Simulation summary

r2SCAN run on Mn2Ge [P-62m], (10-10) surface, ending in Mn over Ge, Mn and Mn2Ge finished: vacuum work function = 4.17 eV
r2SCAN run on RuAl2 [No. 70], (001)-oriented surface, top layer RuAl2, then RuAl2, from the bulk band edges finished: CBM depth below vacuum = 3.94 eV
r2SCAN with HSE06 band edges run on Cu2ZnSiSe2S2 [No. 5], point defect F_S, under the most favorable growth conditions for the defect finished: defect formation enthalpy with the Fermi energy at midgap = 1.83 eV
r2SCAN with HSE06 band edges run on Ho2Si4CN6 [P21/c], O on N's site, site 4e at 0.26 0.53 0.78 (remark: 4f levels left out) finished: E(−/+) - E_VBM = 3.51 eV, E_CBM - E(−/+) = 0.91 eV
r2SCAN+rVV10 with HSE06 band edges run on ordered Mg0.25Cd0.75S [No. 215], point defect Li_Cd finished: unpaired electron count at charge +1 = 0.00, unpaired electron count at charge 0 = 1, unpaired electron count at charge -1 = 0.00
r2SCAN run on Ti3GaN [No. 63], (010)-oriented surface, top layer 0.5 Ga (out of 2 Ga), then 2 Ti finished: vacuum work function = 4.06 eV
r2SCAN with HSE06 band edges run on K3(SeO4)F [No. 140], point defect Cl_O finished: luminescence band width at 300 K for capture of a hole by the defect with charge -1 = 0.68 eV
r2SCAN run on Sm2(CN2)3 [No. 12], (010)-oriented surface, top layer Sm2(CN2)3, then Sm2(CN2)3, from the bulk band edges (remark: 4f levels left out) finished: ionization energy = 5.51 eV